DFT results

We ran r2SCAN+rVV10 on hexafluoroacetylacetone (enol) adsorbed on amorphous SiO2 with 4.1 F per nm² (coverage 0.69 per nm², intact) (remark: not checked against measurements; one small patch, and a learned potential made the glass; the surface is metastable, as it has a lower form) and found that its adsorption energy, negative when adsorption is favourable is -0.88 eV.
We ran HSE06 on a vacancy on the O sublattice next to a Nb-for-Hf substitution (V_{O}–Nb_{Hf}) in baddeleyite-type HfO2 (on the O site with 4 Hf neighbours at a mean 2.20 Å, net spin 2 μB at charge -1 and 1 μB at charge -2) (remark: such values missed their lab check) and found that its energy released on relaxing charge state -1 from the equilibrium geometry of charge state -2 to its own is 0.84 eV, its Huang–Rhys S of the final charge state -1 after a vertical transition at the geometry of charge state -2 is 23, its ħΩ (charge -1, -1/-2 configuration coordinate) is 28 meV, its energy released on relaxing charge state -2 from the equilibrium geometry of charge state -1 to its own is 0.74 eV, its Huang–Rhys S of the final charge state -2 after a vertical transition at the geometry of charge state -1 is 20 and its ħΩ (charge -2, -1/-2 configuration coordinate) is 28 meV.
When a Ga atom (bonded to 4 O; 3.83 Å from the defect) at an O vacancy holding one H (charge +1; as H on metal; the missing O was bonded to 1 In, 1 Ga and 1 Zn; nearest metals Zn at 2.0 Å, Ga at 2.0 Å, In at 2.5 Å, Ga at 2.7 Å and Ga at 3.1 Å) in am-InGaZnO4 is calculated with LAK on r2SCAN geometries (remark: such values missed their lab check; a learned potential made the glass), the ⁷¹Ga quadrupole coupling constant (C_Q) is 28.5 MHz.
We ran detailed balance with unit sticking on optB88-vdW//rev-vdW-DF2 on surface-bound Zn(C2H5)(acac) on Mo(110) (acac: acetylacetonate) (remark: the same calculation in rev-vdW-DF2 missed its lab check on binding energies; some starts fell apart, so it may be short-lived) and found that its log10 of the thermal desorption rate constant k_des in s⁻¹ at 200 °C is -17.1, its log10 of the thermal desorption rate constant k_des in s⁻¹ at 300 °C is -10.7 and its log10 of the thermal desorption rate constant k_des in s⁻¹ at 400 °C is -6.2.
We ran RPBE//rev-vdW-DF2 on HCl(ads) → Cl(ads) + H(ads) on Ru(0001) with 7.9 Cl atoms per nm² preadsorbed (1.02 nm² cell) and found that its energy barrier for the surface reaction from the adsorbed initial state is 0.95 eV, its Ea of the reverse step, with the products adsorbed apart as the reference is 0.58 eV and its transition-state energy referenced to the vapor-phase reactant is 1.03 eV.